{"compound": "rhombohedral PdLaAs2", "space_group": "R-3m, no. 166", "method": "HSE", "DOS near EF (about ±0.2 eV) [states/eV per atom]": 0.475, "average band velocity magnitude at EF [10⁵ m/s]": 4.156}